Simulation summary

With r2SCAN, we obtain for Nb2Pt9Ag [P4/mmm, tetragonal] an average volume per atom of 15.7 A^3/atom.
Calculations on Ag2InGaSe4 [I-4, tetragonal] with r2SCAN+rVV10 yield an average volume per atom of 26.0 A^3/atom.
Calculations on BaGeS3 [C2/m] with r2SCAN+rVV10 yield an average volume per atom of 25.8 A^3/atom.
Calculations on Ta2AgZn [Cmm2, orthorhombic] with r2SCAN yield an average volume per atom of 16.8 A^3/atom.
Calculations on Rb5ScO4 [Pmmn, orthorhombic] with r2SCAN yield an average volume per atom of 23.6 A^3/atom.
With r2SCAN+rVV10, we obtain for Bi3InTe4 [I4/mmm, tetragonal] an average volume per atom of 32.8 A^3/atom.
Calculations on K4Ag3Br10 [I4/mmm] with r2SCAN+rVV10 yield an average volume per atom of 30.8 A^3/atom.
With r2SCAN+U, we obtain for BiMg30CoO32 [P4/mmm] an average volume per atom of 9.6 A^3/atom.
Calculations on Sn2Ge2O7 [P-1, triclinic] with r2SCAN yield an average volume per atom of 13.6 A^3/atom.
With r2SCAN, we obtain for Sc4AgInAl2 [R-3m] an average volume per atom of 20.4 A^3/atom.
With r2SCAN, we obtain for Ca3Pd2Ga9 [Immm, orthorhombic] an average volume per atom of 18.4 A^3/atom.
With r2SCAN+rVV10, we obtain for NbPd2Se3 [P2_1/m, monoclinic] an average volume per atom of 20.9 A^3/atom.
With r2SCAN, we obtain for Ca3Rh2Sn7 [Cmmm, orthorhombic] an average volume per atom of 25.1 A^3/atom.
Calculations on BaSrMn2O5 [P4/mmm, tetragonal] with r2SCAN+U yield an average volume per atom of 13.2 A^3/atom.
Calculations on Na2N2O3·H2O [Pbcm, orthorhombic] with r2SCAN yield an average volume per atom of 10.1 A^3/atom.
With r2SCAN, we obtain for K2Ru(SO4)2·6H2O [P2_1/c, monoclinic] an average volume per atom of 10.4 A^3/atom.
With r2SCAN, we obtain for AgRhIrO6 [P-31c, trigonal] an average volume per atom of 11.8 A^3/atom.
Calculations on K3AgMgCl6 [R-3m, rhombohedral] with r2SCAN+rVV10 yield an average volume per atom of 28.1 A^3/atom.
With r2SCAN+U, we obtain for InUCl6 [R-3, rhombohedral] an average volume per atom of 32.7 A^3/atom.
With r2SCAN+U+rVV10, we obtain for In2GaCrBr6 [R-3, rhombohedral] an average volume per atom of 30.0 A^3/atom.
Calculations on LaYMg [I4mm, tetragonal] with r2SCAN yield an average volume per atom of 31.9 A^3/atom.
With r2SCAN, we obtain for TiPdZn [I4mm, tetragonal] an average volume per atom of 14.9 A^3/atom.
With r2SCAN, we obtain for Ca2HgTe4O10Cl2 [P-1] an average volume per atom of 18.0 A^3/atom.
With r2SCAN+rVV10, we obtain for KYCuBr6 [C2, monoclinic] an average volume per atom of 32.5 A^3/atom.